a NiSb contact on c-BN(001) was studied in r2SCAN with HSE06 band edges (remark: this method failed its lab check), where its Schottky barrier Φ_n equals 3.47 eV and its Schottky barrier Φ_p equals 2.31 eV.
Within r2SCAN+rVV10 with HSE06 band edges, a film of I41/amd YSi2(103) on Pnma GeSe(100) (remark: this method failed a lab check: a barrier's change between two metals on one substrate) is found to have a Schottky barrier Φ_n of 0.66 eV and a Schottky barrier Φ_p of 0.67 eV.